Computed values

[r2SCAN] In5Ga3As5Sb3 (R3m), +1.2% biaxial strain in the (0001) plane (remark: doubtful: the differences between the cells may be largely numerical noise or rounding): shortest As–neighbor distance in the first coordination shell = 2.461 Å